Calculated properties

We ran DFT-r2SCAN on tungsten sulfide (WS3) (space group P4/nmm) (remark: doubtful) and found that its energy of formation is -0.15 eV per atom. When NbCu2 intermetallic (space group P6_3/mmc) is calculated with BEEF-vdW (remark: doubtful: it includes the strain energy of another functional's geometry), the energy of formation is 0.12 eV per atom. When Nb4SeS (space group Imma) is calculated with HSE06+D3(BJ), the energy of formation is -0.77 eV per atom. When VGeSb (space group P4/nmm) is calculated with DFT-HSE06 (remark: doubtful: it includes the strain energy of another functional's geometry), the energy of formation is -0.24 eV per atom. In experiments on SrCrO4 (monoclinic, P21/c), the formation enthalpy is -1435 kJ/mol, or -2.479 eV/atom. We ran DFT-PBEsol on SrCrO4 (space group Imma) and found that its energy of formation is -2.43 eV per atom. We ran DFT (LDA) on Mo3WP6Sb2 (space group Cm) (remark: doubtful: it includes the strain energy of another functional's geometry) and found that its energy of formation is -0.37 eV per atom. When HfPt2Si2 (space group I4/mmm) is calculated with DFT-PBEsol, the energy of formation is -0.76 eV per atom. When BaMg6Ag4 intermetallic (space group P-6m2) is calculated with PET-OMAD-S (machine-learned potential), the energy of formation is -0.19 eV per atom. We ran SevenNet-l3i5+D3(BJ) (machine-learned potential) on cadmium magnesium telluride (CdMg5Te6) (space group Cm) and found that its energy of formation is -0.73 eV per atom. We ran OFR2 on BaSbO3 (space group C2/m) (remark: doubtful: it includes the strain energy of another functional's geometry) and found that its energy of formation is -2.12 eV per atom. We ran DFT-HSE06 on rubidium silver tantalum sulfide (Rb2AgTaS4) (space group Fddd) and found that its energy of formation is -1.17 eV per atom. When manganese tin carbide (Mn3SnC) (space group Cmcm) is calculated with BEEF-vdW (remark: doubtful: it includes the strain energy of another functional's geometry), the energy of formation is 0.01 eV per atom. We ran DFT-HSE06 on CaAuSb (space group P63mc) (remark: doubtful: it includes the strain energy of another functional's geometry) and found that its energy of formation is -0.88 eV per atom. We ran PET-MAD-S 1.6+D3(BJ) (machine-learned potential) on PoSbBr (space group P3m1) and found that its energy of formation is -0.44 eV per atom. We ran DFT-HSE06 on Al2SSe2 (space group Imm2) and found that its energy of formation is -1.05 eV per atom. When Mn6CN2 (space group P-31m) is calculated with MACE-MPA-0 (machine-learned potential), the energy of formation is -0.29 eV per atom. When Mg6LaCu2 intermetallic (space group P4/mmm) is calculated with DFT (LDA) (remark: doubtful: it includes the strain energy of another functional's geometry), the energy of formation is -0.05 eV per atom. We ran DFT-PBEsol on PtAg2Cu3 (space group R3m) and found that its energy of formation is 0.05 eV per atom. When titanium gallium carbide (Ti2GaC) (space group R3m) is calculated with SOGGA (remark: doubtful: it includes the strain energy of another functional's geometry), the energy of formation is -0.80 eV per atom. We ran DFT-PBEsol on Ba3SrSeTe3 (space group Amm2) and found that its energy of formation is -1.83 eV per atom. We ran DFT-PBEsol on Cu4SiGeTe6 (space group Cm) and found that its energy of formation is -0.05 eV per atom. We ran SevenNet-l3i5 (machine-learned potential) on Ag8Sn intermetallic (space group I4/mmm) and found that its energy of formation is -0.01 eV per atom. When Y2NiP (space group Amm2) is calculated with SevenNet-0 (machine-learned potential), the energy of formation is -0.98 eV per atom. When NbW8 intermetallic (space group I4/mmm) is calculated with DFT-PBEsol, the energy of formation is -0.03 eV per atom.